formula	space group	system	method	remark	energy of substitution [eV]
KLaTi2O6	P4/mmm	Ba substituting for La, 1 in 4	r²SCAN	-	4.24
rhombohedral Al<sub>2</sub>GaLuO<sub>6</sub>	R3	gallium-site cadmium, on 1 of 4 sublattice sites	SevenNet-l3i5 (machine-learned potential)	-	2.89
monoclinic Sn<sub>2</sub>SSe<sub>3</sub>	P2/m	sulfur-site chlorine, on 1 of 4 sublattice sites	PET-OMat-S+D3(BJ) (machine-learned potential)	-	-0.83
1T-hafnium(IV) selenide	-	hafnium-site niobium, on 1 of 9 sublattice sites	PBE+D3(BJ)	-	1.95
monoclinic Ga<sub>2</sub>InSc<sub>3</sub>N<sub>6</sub>	Cm	nitrogen-site carbon (next to 1 Ga and 5 Sc), on 1 of 12 sublattice sites	GGA-PBE	doubtful: it includes the strain energy of another functional's geometry	3.91
H6AlO4Cl	C2/c	Se substituting for Cl, 1 in 4	GGA-PBEsol	-	3.26
trigonal TiO<sub>2</sub> (titanium(IV) oxide)	P3<sub>1</sub>21	oxygen-site phosphorus, on 1 of 18 sublattice sites	GGA-PBEsol	doubtful: it includes the strain energy of another functional's geometry	5.94
rhombohedral TiZrN<sub>2</sub>	R-3m	nitrogen-site boron (next to 3 Ti and 3 Zr), on 1 of 16 sublattice sites	MACE-MPA-0 (machine-learned potential)	-	1.87
monoclinic CdSbS<sub>2</sub>Br	C2/m	cadmium-site sodium (next to 4 Br and 2 S), on 1 of 6 sublattice sites	PET-OMAD-S (machine-learned potential)	-	-0.58
rhombohedral NiAl (nickel monoaluminide)	R-3m	aluminum-site mercury, on 1 of 16 sublattice sites	GGA-PBEsol	doubtful	1.50
orthorhombic PtCoSi<sub>2</sub>	Pmn2<sub>1</sub>	platinum-site silver, on 1 of 8 sublattice sites	PET-MAD-S 1.6 (machine-learned potential)	-	2.67
TiBr<sub>3</sub> (titanium(III) bromide)	-	titanium-site lead in a sheet, on 1 of 8 sublattice sites	GGA-PBEsol	-	1.63
orthorhombic SiC (carborundum)	Pmma	silicon-site phosphorus (next to 4 C), on 1 of 16 sublattice sites	GGA-PBEsol	-	1.50
NbWMo2Se8	Pmm2	Sb substituting for Se (site 1 of 4), 1 in 16	r2SCAN+D3(BJ)	-	2.16
rhombohedral Al<sub>7</sub>Te<sub>10</sub>	R32	aluminum-site zinc (site 3 of 3), on 1 of 14 sublattice sites	PBE+D3(BJ)	doubtful: it includes the strain energy of another functional's geometry	0.59
hexagonal AlRh<sub>3</sub>	P6<sub>3</sub>/mmc	aluminum-site gallium, on 1 of 6 sublattice sites	PET-OMAD-S (machine-learned potential)	-	0.70
monoclinic Ga<sub>5</sub>P<sub>4</sub>As	Cm	gallium-site germanium (site 2 of 5), on 1 of 15 sublattice sites	GGA-PBEsol	-	1.60
2H β-gallium monoselenide	-	gallium-site germanium, on 1 of 16 sublattice sites	LDA	doubtful: it includes the strain energy of another functional's geometry	1.56
rhombohedral Co<sub>4</sub>GeSi<sub>3</sub>	R3	cobalt-site platinum (next to 6 Co, 1 Ge and 6 Si), on 1 of 16 sublattice sites	PET-OMat-S (machine-learned potential)	-	0.42
tetragonal ZrN (zirconium(III) nitride)	I4/mmm	zirconium-site tungsten, -0.75% (001) epitaxial strain, dopant fraction 1/16	PET-OMat-S (machine-learned potential)	-	3.81
rhombohedral MnS (manganous sulfide)	R-3m	sulfur-site phosphorus, on 1 of 14 sublattice sites	GGA-PBE	doubtful: it includes the strain energy of another functional's geometry	1.79
ZrTi4N5	I4/m	V substituting for Ti, 1 in 16	GGA-PBEsol	-	1.61
monoclinic Al<sub>4</sub>Ga<sub>2</sub>As<sub>2</sub>PSb<sub>3</sub>	Pm	gallium-site silicon (next to 1 As, 1 P and 2 Sb), on 1 of 4 sublattice sites	GGA-PBE	doubtful: it includes the strain energy of another functional's geometry	1.20
rhombohedral NbTaK<sub>2</sub>O<sub>6</sub>	R3m	niobium-site zirconium, on 1 of 4 sublattice sites	r2SCAN+rVV10	doubtful: it includes the strain energy of another functional's geometry	0.50
trigonal AlNbHfC	P-3m1	hafnium-site titanium, on 1 of 8 sublattice sites	PET-OMat-S (machine-learned potential)	-	0.02
monoclinic Ga<sub>2</sub>TiHfAs<sub>2</sub>	C2	titanium-site zirconium, on 1 of 6 sublattice sites	GGA-PBEsol	-	-0.48
TiMo2TaS8	Pmm2	P substituting for S (next to 1 Mo and 2 Ti), 1 in 32	PBE+D3(BJ)	-	1.53
YSc2N3	P-3m1	Ti substituting for Y, 1 in 6	GGA-PBEsol	-	-0.26
tetragonal InScYN<sub>3</sub>	I4mm	nitrogen-site carbon (next to 4 In, 1 Sc and 1 Y), on 1 of 15 sublattice sites	SevenNet-0 (machine-learned potential)	-	1.73
monoclinic Ge<sub>3</sub>Si<sub>7</sub>	Cm	silicon-site boron (site 2 of 7), on 1 of 21 sublattice sites	PET-OMat-S (machine-learned potential)	-	0.73
monoclinic Ga<sub>2</sub>In<sub>5</sub>P<sub>7</sub>	Cm	indium-site lead (site 3 of 3), on 1 of 10 sublattice sites	GGA-PBEsol	-	1.48
GeSi4	Imma	In substituting for Ge, 1 in 6	PET-OMat-S (machine-learned potential)	-	1.17